Computed values

r2SCAN+D4 gives a neutral La vacancy in SrLa2P2N6 (P-1) (33-atom cell) a calculated widest gap near the Fermi level of 2.556 eV and a calculated gap between filled and empty levels of 0.000 eV.